First-principles data

SiI2* dissociation into SiI* and I* on the Si-terminated C49-TiSi2(021) surface (a < c < b) was studied in rev-vdW-DF2 (remark: the saddle has no imaginary mode on a rigid slab), where its Si-I distance in the transition state (breaking bond) equals 3.16 Å, its net Bader charge on the adsorbate in the transition state equals -0.45 e and its zero-point correction to the forward barrier equals 0.00 eV. Within rev-vdW-DF2, the MoSi2(10-11) surface reaction SiI3CH3* → SiI2CH3* + I* (hexagonal crystal structure, Si-terminated slab) (remark: the surface itself rearranges) is found to have a Si-I distance in the transition state (breaking bond) of 2.72 Å, a magnitude of the transition state's imaginary frequency (rigid slab) of 18 cm-1, a net Bader charge on the adsorbate in the transition state of -0.18 e and a zero-point correction to the forward barrier of -0.02 eV.